We ran r2SCAN+rVV10 on Ga3BiSb2Se6Te3 (space group P31m) (remark: doubtful: it includes the strain energy of another functional's geometry) and found that its mixing enthalpy with respect to P3m1 GaSbSe2Te and P3m1 GaBiSe2Te is -0.468 meV per atom.